Calculated properties

## wurtzite Al0.67Sc0.33N containing 8.33 at.% yttrium relative to total cations, (0001) epitaxial film, -2% biaxial strain, alloy modeled by one Al28Sc16Y4N48 SQS
r2SCAN meta-GGA results
remark: the same calculation in r2SCAN+rVV10 missed its lab check
basal-plane high-frequency permittivity ε∞,11, 3 ∥ c: 5.18
out-of-plane optical dielectric constant (parallel to c): 5.33

## Ru(0001), with a quarter layer of O in hcp hollows (2×2), surface Ru atom (bonded to 9 Ru, and to O of the adsorbate; 1.2 Å below the adsorbate-free surface's top heavy atom) beside intact adsorbed O3, coverage 0.99 per nm²
r2SCAN ΔSCF on r2SCAN+rVV10 geometries results
remark: at best metastable, as a reacted form is lower
Ru 3d5/2 core-electron binding energy (CEBE) from EF on a scale anchored to one measured line: 279.92 eV
Ru 3d5/2 CLS relative to the substrate component: -0.07 eV
initial-state contribution to the substrate-referenced ruthenium 3d5/2 binding-energy shift: -0.03 eV
relaxation contribution to the Ru 3d5/2 chemical shift with respect to the substrate peak: -0.04 eV

## reaction SiN(CH3)2* → N(CH3)2* + Si* on Si-terminated C49-TiSi2(021) (axes a < c < b)
r2SCAN+rVV10//rev-vdW-DF2 results
remark: not checked against measurements
surface reaction energy ΔE, each adsorbate in its own cell: -0.13 eV

## V_O defect in amorphous InGaZnO4 generated with a cooling rate of 270 K/ps, model 4 (168 atoms/cell)
HISS results
remark: a learned potential made the glass; not checked against measurements
Ec − E(+2/0), lowest-energy site for each charge state: -0.16 eV

## O vacancy in the vicinity of the a-InGa3Zn2O8/a-Al2O3 interface, z = 2.4 Å into a-InGa3Zn2O8 (z = 0 at interface 1), bonding neighbors: 2 Ga, 2 Zn
HSE06 hybrid DFT results
remark: one site in one model; one charge is only metastable; the glass itself may hold the carrier; includes a wider rearrangement of the stack; not converged with the cell's size; a lower structure may be missing; this method missed its lab check
ε(+2/+1) − E_VBM, a-InGa3Zn2O8: 2.89 eV
EC − Et (+2/+1, a-InGa3Zn2O8): -0.03 eV
ε(+2/+1) − E_VBM, a-Al2O3: 2.65 eV
EC − Et (+2/+1, a-Al2O3): 2.79 eV

## bare Co(0001), reaction Ru(EtCp)2 → Ru(EtCp)* + EtCp* (Ru(EtCp)2 = bis(ethylcyclopentadienyl)ruthenium) at a full inhibitor layer of (dimethylamino)trimethylsilane (bound by SiMe3(NMe2) → SiC5H14N* + ½ H2; 2.0 per nm²), less one molecule per cell,, 1.47 nm² cell
r2SCAN+rVV10 results
remark: not checked against measurements
reaction energy from the separated reactants to the adsorbed products: -1.66 eV

## gas-phase dissociative ionization e⁻ + SiH3Me → SiH3 + CH3⁺ + 2 e⁻
PBE0-D3(BJ)//ωB97X-D3(BJ) results
remark: not checked against measurements
thermochemical threshold at 0 K: 13.62 eV

## C at the coincidence interface of Ir(111) with Si-terminated 3C-SiC(111), most stable interstitial site, one solute atom per 0.77 nm², matched at 4:3 surface cells, rotated by 30°, SiC strained by 1.9% and 1.9%
r2SCAN meta-GGA results
remark: not checked against measurements; an idealized interface, with no sites tried inside the SiC
segregation energy relative to an interstitial site in bulk Ir (negative = favorable segregation): -0.90 eV

## gas-phase reaction [CaI2]2 → 2 CaI2
a collision-limit estimate on r2SCAN-D4//PBE0-D3(BJ) results
remark: not checked against measurements
log10 of the upper limit to the high-pressure-limit rate constant (s⁻¹) at 200 °C: -3.6
log10 of the upper limit to the high-pressure-limit rate constant (s⁻¹) at 300 °C: 0.1
log10 of the upper limit to the high-pressure-limit rate constant (s⁻¹) at 400 °C: 2.6

## ZnO:Ga (P63mc, [Ga] = 2.6×10²¹ cm⁻³, 6.25% of Zn sites), regularly spaced neutral dopants, constrained to the pristine r2SCAN cell, no SO coupling
LAK on r2SCAN geometries results
remark: the same calculation in HSE06 missed its lab check
theoretical shift in band-gap energy when the undoped host is given as many electrons, balanced by a uniform positive background charge: -0.026 eV
shift of the absorption edge to higher energy in the dopant-free host with the same number of extra electrons in jellium: 1.948 eV
Drude effective mass of the pure host with as many conduction electrons on a homogeneous positive background: 0.579 m_e
unscreened plasma frequency of the undoped host with the same number of electrons in a jellium background: 2.51 eV

## amorphous In-Ga-Zn oxide (In:Ga:Zn = 1:3:6), O atom (neighbours Zn at 1.86 Å (which has 3 O), Zn at 2.00 Å (4 O), Zn at 2.03 Å (4 O), In at 2.17 Å (5 O); 2.91 Å from the defect) at an O vacancy holding one H (charge +1; as H on metal; the missing O was bonded to 1 In and 2 Zn; nearest metals Zn at 1.9 Å, In at 2.1 Å, Zn at 2.4 Å, Zn at 3.0 Å and Zn at 3.0 Å)
LAK ΔSCF on r2SCAN geometries results
remark: not checked against measurements; a learned potential made the glass; without the cell's charged background, about 0.2 eV higher per unit of positive charge
EB(O 1s) − ⟨EB(O 1s, defect-free film)⟩: 0.60 eV

## C (Fd-3m, cubic), titanium on a lattice site, spin-1/2 center with net charge -1 and nearly D2d geometry
PBEsol on HSE06 geometries results
integrated spin density summed over all C sites: 0.41 electrons
integrated spin density summed over all Ti sites: 0.59 electrons

## perovskite-phase BaTiO3, (001) film coherently strained to SrVO3, space group P4mm, pseudocubic axes with a ≤ b
DFT-LDA results
remark: the same calculation in PBEsol on the r2SCAN+rVV10 structure missed its lab check
optical dielectric constant along the a axis: 6.15
high-frequency relative permittivity ε∞ in the b direction: 6.15
cc component of the high-frequency dielectric tensor ε∞: 5.15

## RP Sr5Ti4O13, (001) film at -0.5% biaxial strain, space group Ccce, the ideal Ruddlesden-Popper cell's axes a ≤ b, single domain at 0 K and fixed strain
DFT (PBEsol) results
remark: the same calculation in r2SCAN+rVV10 missed its lab check
average static dielectric constant: 313
through-thickness static relative permittivity: 55.8
εs along a: 441
zero-frequency dielectric constant for E ∥ b: 441
static εr along c: 55.8

## pseudomorphic W film on Nb(110), 3 ML thick
r2SCAN+rVV10 results
work function, φ: 4.76 eV
closest film–substrate contact to Nb, first film layer: 2.77 angstrom
net Bader charge per atom of the first layer: -0.26 e
abs(ms) per atom in the topmost layer, Hirshfeld partitioning: 0.00 Bohr magnetons
top-layer d-band centroid relative to the Fermi energy: 0.14 eV

## RuSi (Pm-3m, cubic), silicon interstitial
PBEsol + defect scattering theory results
remark: not checked against measurements; may not be converged with the cell's size
residual resistivity per atomic percent in the dilute limit: 17.1 μΩ cm per at.%

## the aqueous equilibrium [Zr(OH)2(H2O)6]²⁺ + NH3 ⇌ [Zr(NH3)(OH)2(H2O)5]²⁺ + H2O
r2SCAN-D4/SMD//B3LYP-D4 with 12 explicit outer waters results
remark: not checked against measurements, and ωB97M-V/SMD's mean absolute error on binding constants is 1.8 log units
log10(Keq) at T = 25 °C: -0.4

## rutile-structured TiO2, coherent (111) epilayer on RuO2, C2/m symmetry, axes referred to the ideal rutile cell, a ≤ b
r2SCAN+rVV10 results
remark: this method missed its lab check; r2SCAN+rVV10 missed a lab check of how strain shifts anatase's soft mode; undoped rutile TiO2 comes out much too soft
frequency of the a-polarised soft phonon: 127 cm⁻¹
soft phonon frequency for polarization along b: 127 cm⁻¹
soft-mode frequency (E ∥ c): 63 cm⁻¹
Δε_soft/ε_ion along a: 0.64
relative contribution of the soft mode to the lattice dielectric constant along b: 0.64
relative contribution of the soft mode to the lattice dielectric constant along c: 0.69

## clean Al0.5Ga0.5As(110) surface, reaction AsH3(g) → AsH2* + H* (dissociative adsorption; AsH2 goes to the Ga atom and H to the As atom) at two bonded surface atoms (bare Ga and bare As), lateral cell area of 1.36 nm²
r2SCAN+rVV10 results
remark: one random arrangement of the alloy
Bader charge on the reacting Ga atom in the transition state: 0.72 e
Bader charge on the reacting H atom in the transition state: 0.01 e

## the gas-phase reaction MoH2Cp2 + cyclo[OSiH2OSiH2OSiH2OSiH2] → MoH(OSiH2OSiH2OSiH2OSiH3)Cp2, second reactant: a molecular model of a siloxane ring of four Si; surface modeled: silica
transition-state theory with Eckart tunneling on ωB97M-V//ωB97X-D3(BJ) results
remark: not checked against measurements; part of the path wasn't followed, so the barrier may be higher
decadic logarithm of the reaction rate constant in cm³ per molecule per second at 100 °C in the high-pressure limit: -44.1
decadic logarithm of the reaction rate constant in cm³ per molecule per second at 200 °C in the high-pressure limit: -38.2
decadic logarithm of the reaction rate constant in cm³ per molecule per second at 300 °C in the high-pressure limit: -34.3
decadic logarithm of the reaction rate constant in cm³ per molecule per second at 400 °C in the high-pressure limit: -31.5

## Ga2O3 (C2/m, monoclinic), β-Ga₂O₃-type cell with a longest and b shortest, β = 104°, strain applied only perpendicular to the (001) planes, transverse dimensions held constant
DFT (PBEsol) results
remark: past the first instability in r2SCAN
true stress at 15% elongation: 8.25 GPa

## F⁻-assisted hydrolysis of the Si–N bond in the silicon nitride cluster model Si(NHSiH3)3-NH2 in aqueous solution, associative attack at 1 molar etchant, with 3 more water molecules included explicitly
PBE0-D3(BJ)/SMD//B3LYP-D4 results
remark: this method missed its lab check; in ωB97M-V/SMD it lies below a neighboring minimum, so is no barrier from that side
ΔG‡(TS2) with respect to the separated reactants for Si–N bond scission at 25 °C: 15.1 kJ mol⁻¹

## amorphous In-Ga mixed oxide with a molar In-to-Ga ratio of 1:1, O atom (bonded to 3 In at 2.07 to 2.28 Å), non-defective cell, melt-quench realization 2
r2SCAN with semicore states results
remark: such values missed their lab check; a learned potential made the glass
¹⁷O QCC (C_Q): 4.00 MHz

## chlorinated monoclinic HfO2(-111), with 2.3 terminal Cl and 6.9 bridging Cl per nm², etch step *HfCl2 + HCl(g) → *HfCl2-Cl + H (on 1 O) (HCl splitting its H-Cl bond), at a site where one Hf atom starts bonded to O at 1.98, O at 2.03, O at 2.06, O at 2.17, O at 2.31, Cl at 2.42, Cl at 2.73 Å, 1.31 nm² cell
transition-state theory on ωB97M-V//r2SCAN+rVV10 results
remark: not checked against measurements; includes the strain of a crowded layer
common logarithm of the reaction frequency per free site in s⁻¹ at 25 °C, gas supplied at 1 Torr: -32.1
common logarithm of the reaction frequency per free site in s⁻¹ at 250 °C, gas supplied at 1 Torr: -17.5
common logarithm of the reaction frequency per free site in s⁻¹ at 600 °C, gas supplied at 1 Torr: -9.6
log10 of the surface reaction rate constant in s⁻¹ at 25 °C, from the adsorbed state: -26.9
log10 of the surface reaction rate constant in s⁻¹ at 250 °C, from the adsorbed state: -10.6
log10 of the surface reaction rate constant in s⁻¹ at 600 °C, from the adsorbed state: -1.9

## the reaction SiCl* → Cl* + Si* on Si-terminated PtSi(011) (axes b < a < c)
r2SCAN+rVV10//rev-vdW-DF2 results
remark: not checked against measurements
surface reaction energy ΔE, each adsorbate in its own cell: -0.47 eV

## zinc-blende GaP (F-43m, cubic), oxygen-for-phosphorus substitution, q = +1, n_def = 1 × 10²⁰ cm⁻³, no scattering by free carriers
PBEsol (partly with r2SCAN force constants) + T-matrix and Boltzmann transport results
remark: the same calculation in r2SCAN missed its lab check on dopants that give free carriers; rough, as an atom is too loosely held to be harmonic
κ_lat at 300 K with the defects modeled as pure mass disorder: 92.4 W/(m·K)

## α-quartz SiO2(0001) with 9.7 OH per nm², all in geminal Si(OH)2 pairs, etch step (*O)2Si(OH)2 + FNO(g) → (*O)2SiF(OH) + OH(NO)(g) (FNO replacing OH), A = 1.44 nm² per surface cell
transition-state theory on HSE06-D3(BJ)//r2SCAN+rVV10 results
remark: r2SCAN+rVV10 missed its lab check on barriers; a lower path may exist
common logarithm of the reaction frequency per free site in s⁻¹ at 25 °C, gas supplied at 1 Torr: -7.9
common logarithm of the reaction frequency per free site in s⁻¹ at 250 °C, gas supplied at 1 Torr: -4.3
common logarithm of the reaction frequency per free site in s⁻¹ at 600 °C, gas supplied at 1 Torr: -2.2
log10 of the surface reaction rate constant in s⁻¹ at 25 °C, from the adsorbed state: -0.1
log10 of the surface reaction rate constant in s⁻¹ at 250 °C, from the adsorbed state: 4.4

## Rh(211): H2* → 2 H*
harmonic transition-state theory on rev-vdW-DF2 results
remark: this method missed its lab check on barriers; it probably has a faster way to split
log10(k1/s⁻¹), forward step, T = 200 °C: 13.0
log10(k1/s⁻¹), forward step, T = 300 °C: 13.1
log10(k1/s⁻¹), forward step, T = 400 °C: 13.1
log₁₀(k_−1/s⁻¹), reverse step, per site with θ = 1 for each reacting adsorbate, T = 300 °C: 8.8
log10 of the reactive sticking coefficient at 300 °C: 0.0

## amorphous In-Ga oxide (In:Ga = 1:2), O atom (bonded to 3 Ga; 2.77 Å from the defect) at interstitial H (charge -1; as H on metal; nearest metals Ga at 1.5 Å, Ga at 2.1 Å, In at 2.8 Å, Ga at 2.8 Å and In at 2.9 Å)
r2SCAN meta-GGA results
remark: not checked against measurements; a learned potential made the glass; usually not the lowest form at this charge; without the cell's charged background, about 0.2 eV higher per unit of positive charge; with the core hole its sign may differ
initial-state O 1s core-level binding energy shift relative to the O average in the defect-free film: -0.11 eV
initial-state chemical shift of the O 1s XPS binding energy from the same atom's defect-free value: -0.15 eV

## the aqueous cleavage of the Si-O bond of Si(OH)3-OSi(OH)F2 (a cluster model of SiO2) by water, 3 further explicit waters, in pure water, associative path
ωB97M-V/SMD//B3LYP-D4 results
remark: this method missed its lab check
electronic energy of the entrance-channel complex relative to the separated-reactant asymptote: -58.2 kJ mol⁻¹
electronic energy change from the isolated reactants to the first TS (silicon–oxygen bond formation and 2 hydrogen transfers): 2.4 kJ mol⁻¹
Eel(adduct intermediate) − Eel(separated reactants): -6.9 kJ mol⁻¹
electronic energy ΔEel of the second TS (H transfer with rupture of the Si–O bond) referenced to the infinitely separated reactants: 11.2 kJ mol⁻¹
electronic energy of the product complex relative to the isolated reactants: -44.4 kJ mol⁻¹

## isolated neutral V–Co atom pair, for the lowest-energy unrestricted determinant found
scalar-relativistic r2SCAN results
total spin squared ⟨S²⟩ at an interatomic distance of 0.5 Å: 2.01
total spin squared ⟨S²⟩ at an interatomic distance of 0.6 Å: 2.01
total spin squared ⟨S²⟩ at an interatomic distance of 0.7 Å: 2.02
total spin squared ⟨S²⟩ at an interatomic distance of 0.8 Å: 2.02
total spin squared ⟨S²⟩ at an interatomic distance of 0.9 Å: 2.03
total spin squared ⟨S²⟩ at an interatomic distance of 1 Å: 2.03

## W at the Cu(111)/bcc Ta(110) coincidence interface, 0.78 nm² of interface per solute atom, supercell with 14:10 surface cells, rotation angle 10.2°, in-plane strains in Ta of 3.1% and -2.7%
r2SCAN meta-GGA results
remark: not checked against measurements; an idealized interface, with no sites tried inside the Ta
solute binding energy at the most stable site relative to a substitutional site in bulk Cu, negative if bound: -1.20 eV